First-principles data

r2SCAN run on Pd4Pt4Al in I4/mmm finished: ε1 at 633 nm = -13, imaginary permittivity ε″ at 633 nm = 21
r2SCAN run on tetragonal YFeGe in #139 finished: ε1 at 633 nm = 2.3, imaginary permittivity ε″ at 633 nm = 13